DFT-r2SCAN gives hexagonal close-packed Ti (0001) a ΔE_ads of undissociated NH3 at the r²SCAN level of -1.00 eV.

DFT-HSE06 predicts that InSiS3 [P-31m, #162] has a theoretical minimum vertical gap between the valence and conduction bands of 2.91 eV and a theoretical band gap in the presence of spin-orbit coupling of 2.23 eV.

DFT-r2SCAN predicts that Rh3B [Cmcm, #63] has a shear modulus G of 84 GPa and an elastic modulus (E) of 227 GPa.

DFT-r2SCAN gives NaPt3Si2 [Imma, #74] a magnetic moment of 0.00 μB/atom.